Simulation summary

Q: What does r²SCAN give for monoclinic Pb<sub>6</sub>S<sub>2</sub>TeSe<sub>3</sub> (space group #5) (remark: doubtful)?
A: The m<sub>e</sub>* is 0.16 m₀.

Q: What does GGA-PBEsol give for orthorhombic Ti<sub>3</sub>Pt<sub>2</sub>NiGe<sub>3</sub> (space group #44) (remark: doubtful)?
A: The m<sub>e</sub>* is 1.46 m₀.

Task: estimate the GGA-PBEsol result for orthorhombic BeZnTe<sub>2</sub> (space group #33) (remark: doubtful).
Answer: m<sub>e</sub>* 0.29 m₀

Q: What does r²SCAN give for a sheet of Hf2S2TeSe?
A: The m<sub>e</sub>* is 0.55 m₀.

Q: What does SCAN+rVV10 give for LiAl2In3S4Se4 (space group P-4)?
A: The m<sub>e</sub>* is 0.24 m₀.

Task: estimate the r²SCAN result for rhombohedral RbKCl<sub>2</sub>F<sub>12</sub> (space group #148) (remark: doubtful).
Answer: m<sub>e</sub>* 3.48 m₀

Task: estimate the MS2 result for orthorhombic Mg<sub>5</sub>S<sub>3</sub>Se<sub>2</sub> (space group #71) (remark: doubtful).
Answer: m<sub>e</sub>* 0.32 m₀

Q: What does PBEsol+D3 give for tetragonal Cs<sub>4</sub>Cl<sub>3</sub>Br (space group #139)?
A: The m<sub>e</sub>* is 0.52 m₀.

Q: What does r²SCAN give for rhombohedral Ba<sub>3</sub>MoWO<sub>9</sub> (space group #161)?
A: The m<sub>e</sub>* is 3.72 m₀.

Task: estimate the HSE06+D3 result for trigonal PbZnSeTe (space group #156).
Answer: m<sub>e</sub>* 0.15 m₀

Task: estimate the rVV10 result for a 2D slab of TaGaOCl4 (space group C2) (3 layers).
Answer: m<sub>e</sub>* 0.70 m₀

Task: estimate the rVV10 result for monoclinic Sc<sub>2</sub>SbAsS<sub>6</sub> (space group #6).
Answer: m<sub>e</sub>* 0.77 m₀

Task: estimate the rSCAN result for Cd6S2Se3Te (space group P31m).
Answer: m<sub>e</sub>* 0.11 m₀

Q: What does LDA give for a sheet of CdAt2 (space group R-3m) (2 layers)?
A: The m<sub>e</sub>* is 0.14 m₀.

Q: What does GGA-PBEsol give for Sr2MgS3 (space group P-3m1)?
A: The m<sub>e</sub>* is 0.42 m₀.

Q: What does LDA give for a sheet of Ga2Se3 (space group C2/m) (2 layers)?
A: The m<sub>e</sub>* is 0.19 m₀.